Relaxed structures from a DFT study of Sb on Al's site at the Sb core of the 30° Shockley partial in AlSb (F-43m)

They can include metastable forms and reference structures, such as a clean host or a free molecule. Learned potentials proposed many of the starting structures, and made any amorphous part.

The defect in the dipole's cell (Al287Sb289), relaxed in r2SCAN:
576
Lattice="23.3494 -21.4254 1.0394 22.1577 21.4254 -0.9375 0 0 17.4789" pbc="T T T"
Sb 13.617 10.255 -0.393
Al 16.16 11.134 -0.259
Al 31.293 11.142 -0.332
Sb 18.739 6.686 -0.205
Sb 26.313 6.669 -0.178
Al 21.268 7.566 -0.173
Al 28.827 7.554 -0.239
Sb 21.235 10.24 -0.189
Sb 28.791 10.226 -0.244
Al 23.759 11.126 -0.186
Sb 16.184 13.815 -0.233
Al 18.723 14.699 -0.157
Al 26.276 14.696 -0.182
Sb 23.876 3.105 -0.086
Al 18.817 4.014 -0.131
Al 26.389 3.997 -0.116
Sb 23.758 13.802 -0.149
Sb 18.787 17.375 -0.067
Sb 26.3 17.374 -0.102
Al 24.003 0.434 0.044
Al 21.325 18.281 -0.042
Sb 14.123 -0.49 0.142
Al 16.579 0.456 0.055
Al 14.143 -3.172 0.301
Al 29.27 -3.118 0.256
Sb 31.911 -7.562 0.425
Sb 34.462 -3.909 0.416
Al 11.686 -6.874 0.496
Al 34.443 -6.611 0.526
Sb 11.715 -4.246 0.504
Sb 9.134 -7.628 0.641
Al 6.638 -3.107 0.779
Al 37.023 -3.064 0.909
Sb 6.685 -0.396 0.967
Al 4.175 0.437 1.025
Sb 44.894 -0.464 1.157
Al 42.394 0.447 1.224
Sb 4.262 3.078 1.204
Sb 37.188 -0.404 1.362
Sb 7.123 3.932 1.53
Sb 7.266 6.852 1.475
Al 37.57 4.08 1.61
Sb 37.616 6.742 1.65
Al 9.85 7.569 1.723
Sb 35.065 3.259 1.806
Al 32.585 7.621 1.801
Sb 32.567 10.282 1.828
Al 12.36 11.188 1.769
Sb 12.481 3.076 1.859
Sb 14.925 6.686 1.88
Sb 30.095 6.679 1.937
Sb 17.435 10.249 1.939
Al 27.533 11.115 1.949
Sb 10.457 -0.686 1.995
Al 15.003 4.008 1.97
Al 30.159 4.003 2.003
Sb 22.532 6.673 2.02
Al 17.46 7.573 1.966
Al 25.052 7.558 2.007
Sb 25.016 10.231 1.995
Al 19.968 11.13 1.994
Sb 19.977 13.806 2.031
Sb 27.521 13.787 1.984
Al 22.504 14.694 2.047
Sb 32.738 -0.454 2.12
Sb 20.087 3.116 2.078
Sb 27.655 3.107 2.071
Al 22.608 4 2.086
Sb 22.55 17.368 2.139
Al 25.074 18.263 2.118
Sb 25.304 -0.459 2.223
Al 20.242 0.447 2.25
Al 27.814 0.435 2.183
Al 22.902 -17.395 2.342
Sb 17.735 -0.448 2.301
Al 12.834 0.445 2.264
Sb 20.383 -18.298 2.385
Sb 22.984 -14.719 2.429
Al 25.509 -13.823 2.439
Al 22.989 -6.688 2.448
Sb 22.929 -4.015 2.378
Al 17.878 -3.121 2.408
Al 25.45 -3.128 2.383
Al 17.969 -13.805 2.498
Sb 17.975 -11.134 2.528
Sb 25.542 -11.146 2.476
Al 28.074 -10.261 2.531
Al 20.491 -10.248 2.478
Sb 20.469 -7.575 2.464
Sb 28.07 -7.583 2.501
Al 15.42 -6.706 2.549
Sb 15.378 -4.031 2.502
Sb 30.563 -4.012 2.483
Al 33.089 -3.077 2.533
Al 30.604 -6.689 2.584
Al 10.405 -3.296 2.618
Al 35.051 0.72 2.616
Sb 33.184 -11.163 2.699
Al 12.935 -10.289 2.671
Sb 12.921 -7.626 2.709
Sb 35.722 -7.544 2.743
Al 7.871 -6.748 2.837
Sb 7.882 -4.082 2.902
Al 38.271 -6.693 2.981
Sb 38.324 -4.016 3.069
Al 8.219 0.43 3.057
Al 40.885 -3.141 3.166
Sb 3.063 -0.487 3.248
Al 0.577 0.45 3.297
Sb 41.146 -0.472 3.391
Al 38.648 0.4 3.497
Sb 38.791 3.101 3.744
Sb 8.794 2.916 3.871
Sb 11.11 6.61 3.942
Al 36.364 7.611 3.856
Al 11.244 3.906 4.05
Al 33.863 4.18 4.001
Sb 33.826 6.82 3.992
Al 13.633 7.566 4.045
Sb 13.625 10.258 3.979
Al 31.308 11.144 4.033
Al 28.835 7.568 4.126
Sb 28.798 10.24 4.124
Al 16.162 11.144 4.114
Sb 16.176 13.826 4.142
Sb 16.278 3.118 4.203
Sb 31.423 3.106 4.175
Al 18.809 4.004 4.246
Al 26.39 3.998 4.25
Sb 18.734 6.679 4.167
Sb 26.322 6.672 4.189
Al 21.263 7.562 4.199
Sb 21.235 10.237 4.18
Al 23.76 11.125 4.185
Sb 23.766 13.801 4.22
Al 18.716 14.702 4.219
Al 26.288 14.687 4.189
Al 31.519 0.41 4.33
Sb 23.88 3.109 4.28
Sb 18.768 17.377 4.317
Sb 26.338 17.363 4.269
Al 21.303 18.28 4.337
Sb 21.539 -0.453 4.423
Sb 29.019 -0.462 4.413
Al 24.043 0.439 4.4
Sb 24.117 -18.296 4.542
Al 26.643 -17.397 4.534
Al 16.416 0.453 4.456
Al 19.133 -17.4 4.588
Sb 26.779 -14.72 4.621
Al 21.726 -13.824 4.624
Sb 24.256 -7.58 4.641
Sb 19.151 -4.018 4.588
Sb 26.729 -4.023 4.591
Al 21.661 -3.124 4.554
Al 29.255 -3.124 4.632
Sb 13.887 -0.468 4.573
Sb 19.208 -14.72 4.666
Al 29.314 -13.815 4.727
Sb 21.747 -11.146 4.66
Sb 29.358 -11.134 4.734
Al 16.718 -10.254 4.725
Al 24.271 -10.256 4.658
Sb 16.697 -7.584 4.718
Al 19.208 -6.69 4.651
Al 26.785 -6.697 4.672
Al 14.101 -3.139 4.677
Sb 14.213 -11.159 4.824
Sb 31.916 -7.557 4.794
Sb 34.481 -3.906 4.782
Al 31.904 -10.251 4.857
Al 11.626 -6.696 4.876
Al 34.451 -6.611 4.893
Sb 11.593 -3.999 4.893
Sb 9.128 -7.612 5.007
Al 6.703 -3.167 5.142
Al 35.112 0.72 5.23
Al 37.064 -3.098 5.258
Sb 6.959 -0.488 5.257
Al 4.439 0.448 5.368
Sb 44.808 -0.464 5.557
Al 42.311 0.449 5.635
Sb 4.667 3.125 5.625
Sb 37.426 -0.472 5.71
Al 7.245 3.981 5.781
Sb 7.264 6.67 5.848
Al 37.597 4.083 5.949
Sb 37.625 6.744 6.019
Sb 35.109 3.237 6.129
Al 9.808 7.548 6.073
Al 12.349 11.177 6.136
Al 32.578 7.632 6.203
Sb 32.564 10.29 6.211
Sb 12.51 3.061 6.309
Al 30.146 4.008 6.339
Sb 14.924 6.678 6.259
Sb 30.088 6.684 6.305
Al 17.459 7.57 6.339
Sb 17.437 10.247 6.308
Al 27.534 11.108 6.322
Sb 20.095 3.117 6.448
Sb 27.644 3.107 6.44
Al 15.025 3.999 6.387
Sb 22.535 6.673 6.389
Al 25.055 7.556 6.374
Sb 25.016 10.228 6.365
Al 19.971 11.13 6.363
Sb 19.985 13.805 6.396
Sb 27.519 13.777 6.363
Al 22.512 14.699 6.412
Sb 32.96 -0.392 6.473
Al 22.613 4.001 6.456
Sb 22.568 17.375 6.496
Al 25.091 18.287 6.466
Sb 17.767 -0.454 6.603
Sb 25.271 -0.462 6.614
Al 20.267 0.448 6.584
Al 27.771 0.435 6.584
Al 22.875 -17.39 6.732
Sb 20.357 -18.297 6.768
Sb 22.982 -14.713 6.802
Al 25.513 -13.82 6.808
Sb 25.546 -11.141 6.844
Sb 20.467 -7.574 6.84
Al 22.986 -6.689 6.821
Sb 15.381 -4.036 6.843
Sb 22.925 -4.017 6.754
Sb 30.589 -3.989 6.846
Al 17.881 -3.126 6.761
Al 25.445 -3.131 6.756
Al 12.689 0.429 6.823
Al 17.974 -13.801 6.865
Sb 17.975 -11.131 6.903
Al 20.491 -10.247 6.85
Al 28.078 -10.247 6.907
Sb 28.08 -7.568 6.871
Al 15.425 -6.709 6.903
Al 33.12 -3.041 6.89
Al 12.933 -10.29 7.006
Sb 12.924 -7.629 7.004
Al 30.617 -6.671 6.952
Sb 33.173 -11.181 7.064
Sb 35.712 -7.552 7.116
Al 7.871 -6.766 7.221
Al 10.376 -3.271 7.193
Sb 7.867 -4.106 7.317
Al 38.259 -6.694 7.363
Sb 38.302 -4.014 7.467
Sb 3.118 -0.452 7.524
Al 40.861 -3.133 7.55
Al 0.62 0.459 7.607
Al 8.005 0.491 7.557
Sb 10.378 -0.651 7.805
Sb 41.047 -0.457 7.816
Al 38.543 0.475 7.959
Sb 8.475 3.111 8.005
Sb 38.769 3.149 8.131
Al 36.358 7.619 8.221
Al 33.858 4.06 8.341
Sb 11.075 6.628 8.302
Sb 33.849 6.732 8.35
Sb 13.616 10.253 8.347
Al 11.072 3.929 8.358
Al 13.614 7.56 8.41
Al 31.295 11.14 8.408
Sb 31.385 3.134 8.531
Sb 18.744 6.689 8.538
Al 28.828 7.553 8.5
Sb 28.793 10.224 8.496
Al 16.159 11.134 8.481
Sb 16.183 13.815 8.507
Al 31.605 0.472 8.615
Sb 16.323 3.116 8.591
Al 18.836 4.018 8.625
Al 26.39 3.997 8.623
Sb 26.313 6.669 8.562
Al 21.271 7.568 8.569
Sb 21.236 10.241 8.552
Al 23.761 11.125 8.555
Sb 23.758 13.8 8.591
Al 18.723 14.699 8.582
Al 26.275 14.689 8.557
Sb 26.299 17.365 8.638
Sb 29.098 -0.451 8.747
Sb 23.877 3.106 8.654
Sb 18.788 17.375 8.672
Al 21.326 18.283 8.697
Sb 21.493 -0.452 8.804
Al 24.004 0.435 8.783
Al 16.587 0.455 8.801
Sb 24.18 -18.29 8.874
Al 26.725 -17.394 8.861
Al 21.647 -3.123 8.925
Sb 14.131 -0.49 8.893
Al 19.125 -17.391 8.97
Sb 19.207 -14.713 9.038
Sb 26.789 -14.716 8.982
Al 21.726 -13.818 8.995
Sb 21.75 -11.142 9.03
Al 24.275 -10.254 9.026
Sb 24.264 -7.578 9.009
Al 19.194 -6.686 9.022
Al 26.791 -6.688 9.039
Sb 19.134 -4.013 8.96
Sb 26.74 -4.013 8.957
Al 14.146 -3.171 9.046
Al 29.269 -3.117 8.995
Al 29.332 -13.841 9.062
Sb 29.362 -11.154 9.094
Al 16.704 -10.252 9.094
Sb 16.679 -7.579 9.091
Sb 14.188 -11.136 9.192
Al 31.899 -10.257 9.221
Sb 31.911 -7.562 9.164
Al 11.685 -6.864 9.238
Sb 11.713 -4.233 9.247
Sb 34.46 -3.91 9.156
Al 34.443 -6.613 9.266
Sb 9.137 -7.63 9.382
Al 6.643 -3.147 9.514
Al 37.02 -3.066 9.648
Sb 6.698 -0.454 9.674
Al 4.247 0.486 9.775
Sb 44.891 -0.461 9.895
Al 42.392 0.448 9.963
Sb 4.603 3.145 10.03
Sb 37.183 -0.406 10.099
Al 7.175 4.011 10.161
Sb 7.238 6.692 10.234
Al 37.556 4.082 10.343
Sb 37.613 6.743 10.387
Al 9.791 7.549 10.449
Sb 35.054 3.259 10.542
Al 32.585 7.622 10.542
Al 12.345 11.173 10.506
Sb 12.448 3.076 10.599
Sb 14.918 6.684 10.619
Sb 32.567 10.283 10.57
Sb 10.436 -0.664 10.735
Al 14.979 4.008 10.716
Al 30.159 4.003 10.743
Sb 30.095 6.679 10.677
Al 17.456 7.571 10.707
Al 25.054 7.558 10.748
Sb 17.433 10.248 10.679
Sb 25.017 10.23 10.735
Al 19.967 11.131 10.734
Al 27.535 11.113 10.689
Sb 27.524 13.783 10.722
Sb 20.099 3.114 10.829
Sb 27.655 3.107 10.811
Al 22.616 4.001 10.832
Sb 22.535 6.673 10.761
Sb 19.978 13.807 10.77
Al 22.506 14.697 10.786
Al 25.08 18.28 10.849
Sb 32.736 -0.454 10.859
Al 27.815 0.435 10.923
Sb 22.556 17.373 10.875
Sb 17.741 -0.451 11.045
Sb 25.304 -0.457 10.962
Al 12.823 0.447 11.004
Al 20.247 0.446 10.992
Sb 20.393 -18.297 11.119
Al 22.916 -17.391 11.071
Sb 22.929 -4.014 11.116
Al 17.881 -3.124 11.149
Al 25.45 -3.126 11.121
Sb 22.988 -14.715 11.166
Al 17.965 -13.801 11.234
Al 25.517 -13.825 11.172
Sb 25.544 -11.147 11.212
Al 20.488 -10.244 11.214
Sb 20.468 -7.572 11.202
Sb 28.07 -7.582 11.238
Al 22.989 -6.686 11.184
Sb 15.38 -4.032 11.245
Sb 30.563 -4.012 11.222
Sb 17.972 -11.131 11.266
Al 28.076 -10.26 11.264
Al 15.421 -6.706 11.29
Al 30.603 -6.688 11.322
Al 33.088 -3.077 11.272
Sb 33.166 -11.179 11.435
Al 12.934 -10.287 11.41
Sb 12.921 -7.624 11.448
Al 10.399 -3.279 11.358
Al 35.049 0.721 11.354
Sb 35.715 -7.555 11.483
Al 7.875 -6.754 11.58
Sb 7.886 -4.09 11.646
Al 38.264 -6.7 11.72
Al 8.159 0.458 11.746
Sb 38.319 -4.022 11.807
Al 40.881 -3.145 11.903
Sb 3.072 -0.462 11.964
Al 0.577 0.457 12.029
Sb 41.139 -0.475 12.126
Al 38.643 0.399 12.233
Sb 8.497 3.082 12.328
Sb 38.777 3.101 12.472
Al 36.363 7.611 12.594
Al 11.078 3.912 12.713
Al 33.862 4.181 12.741
Sb 11.078 6.616 12.666
Sb 33.826 6.82 12.732
Sb 13.613 10.249 12.717
Al 13.614 7.554 12.779
Al 31.309 11.144 12.776
Sb 16.267 3.113 12.937
Sb 31.422 3.106 12.915
Sb 18.731 6.677 12.906
Sb 26.324 6.673 12.93
Al 21.262 7.561 12.938
Al 28.836 7.569 12.867
Sb 21.234 10.236 12.919
Sb 28.799 10.241 12.865
Al 16.153 11.137 12.853
Al 23.759 11.125 12.923
Sb 16.171 13.82 12.881
Al 26.289 14.69 12.923
Sb 23.887 3.108 13.023
Al 18.802 4.003 12.986
Al 26.395 3.999 12.992
Sb 23.766 13.802 12.958
Al 18.712 14.699 12.957
Sb 26.34 17.367 12.999
Al 24.046 0.438 13.141
Al 31.519 0.41 13.07
Sb 18.764 17.374 13.053
Al 21.299 18.277 13.07
Sb 21.543 -0.455 13.164
Sb 29.019 -0.461 13.153
Al 16.413 0.449 13.194
Sb 24.145 -18.289 13.255
Al 19.113 -17.396 13.305
Al 26.682 -17.384 13.253
Sb 19.153 -4.019 13.329
Sb 26.729 -4.021 13.328
Al 21.663 -3.126 13.294
Sb 13.883 -0.468 13.311
Sb 19.205 -14.717 13.399
Sb 26.773 -14.708 13.364
Al 21.722 -13.817 13.355
Al 29.311 -13.815 13.436
Sb 21.744 -11.14 13.395
Al 24.268 -10.251 13.39
Sb 24.255 -7.577 13.377
Al 19.209 -6.691 13.391
Al 26.784 -6.693 13.406
Al 14.099 -3.139 13.418
Al 29.255 -3.123 13.372
Sb 29.355 -11.134 13.466
Al 16.718 -10.254 13.465
Sb 16.698 -7.585 13.458
Sb 31.915 -7.557 13.533
Sb 34.48 -3.907 13.521
Sb 14.213 -11.159 13.562
Al 31.898 -10.251 13.591
Al 11.626 -6.694 13.615
Al 34.45 -6.612 13.632
Sb 11.591 -3.997 13.63
Sb 9.128 -7.612 13.753
Al 6.705 -3.158 13.878
Al 37.063 -3.098 13.997
Sb 6.965 -0.473 13.983
Al 35.111 0.72 13.969
Al 4.433 0.448 14.103
Sb 44.804 -0.466 14.286
Sb 37.425 -0.472 14.449
Al 42.306 0.447 14.365
Sb 4.605 3.125 14.386
Al 7.152 4.022 14.47
Sb 7.246 6.697 14.579
Al 37.598 4.083 14.686
Sb 37.625 6.744 14.757
Al 9.798 7.552 14.809
Sb 35.11 3.237 14.868
Al 32.579 7.631 14.944
Al 12.346 11.176 14.875
Sb 12.407 3.05 14.987
Sb 14.907 6.664 14.99
Sb 30.089 6.684 15.046
Sb 17.429 10.238 15.045
Sb 32.565 10.289 14.952
Al 14.959 3.98 15.09
Al 30.149 4.008 15.081
Sb 22.535 6.673 15.128
Al 17.446 7.559 15.075
Al 25.055 7.556 15.114
Sb 25.015 10.229 15.104
Al 19.964 11.122 15.101
Al 27.532 11.111 15.061
Sb 19.979 13.798 15.134
Sb 27.516 13.781 15.1
Sb 32.96 -0.392 15.212
Sb 20.094 3.115 15.183
Sb 27.648 3.107 15.183
Al 22.613 4 15.195
Al 22.506 14.691 15.15
Sb 22.555 17.365 15.232
Al 25.079 18.263 15.195
Sb 17.766 -0.456 15.341
Al 20.266 0.446 15.322
Al 27.772 0.434 15.325
Al 22.834 -17.382 15.415
Sb 25.273 -0.463 15.356
Sb 20.329 -18.297 15.477
Sb 22.971 -14.708 15.532
Al 25.497 -13.803 15.539
Sb 22.926 -4.018 15.494
Al 17.882 -3.128 15.501
Al 25.446 -3.132 15.497
Al 17.974 -13.802 15.603
Sb 17.976 -11.132 15.642
Sb 25.538 -11.129 15.579
Al 20.492 -10.247 15.59
Al 28.072 -10.238 15.633
Sb 20.467 -7.575 15.58
Sb 28.078 -7.562 15.606
Al 15.426 -6.711 15.643
Al 22.987 -6.69 15.56
Sb 15.382 -4.038 15.582
Sb 30.589 -3.988 15.586
Al 33.121 -3.04 15.629
Al 12.667 0.426 15.554
Al 12.935 -10.293 15.745
Sb 12.925 -7.632 15.74
Al 30.617 -6.671 15.691
Sb 33.167 -11.178 15.802
Sb 35.71 -7.553 15.855
Al 10.372 -3.287 15.933
Al 7.865 -6.758 15.963
Al 38.258 -6.695 16.102
Sb 7.856 -4.094 16.062
Sb 38.302 -4.014 16.206
Sb 3.102 -0.486 16.237
Al 40.861 -3.134 16.289
Al 0.609 0.452 16.336
Al 7.997 0.466 16.301
Sb 10.372 -0.672 16.551
Sb 41.05 -0.457 16.554
Sb 8.526 3.1 16.597
Al 38.545 0.475 16.698
Sb 38.773 3.149 16.868
Sb 11.079 6.635 17.036
Al 36.361 7.617 16.961
Al 11.093 3.943 17.11
Al 33.864 4.059 17.084
Sb 33.852 6.73 17.09
Al 13.622 7.561 17.149
Sb 16.297 3.114 17.297
Sb 31.39 3.134 17.273
Al 31.606 0.471 17.355
Al 26.57 -17.366 17.53
Sb 21.492 -0.453 17.544
Sb 29.099 -0.452 17.487
Sb 24.07 -18.291 17.57
Al 19.129 -17.393 17.704
Sb 26.762 -14.703 17.716
Al 21.724 -13.821 17.734
Sb 19.133 -4.014 17.7
Sb 26.741 -4.015 17.698
Al 21.647 -3.124 17.665
Sb 19.206 -14.715 17.776
Al 29.301 -13.817 17.772
Sb 21.751 -11.144 17.77
Sb 29.351 -11.135 17.827
Al 16.706 -10.254 17.835
Al 24.273 -10.252 17.768
Sb 16.68 -7.581 17.831
Sb 24.263 -7.577 17.75
Al 19.195 -6.688 17.763
Al 26.792 -6.69 17.779
Sb 14.19 -11.138 17.932
Al 31.899 -10.258 17.963
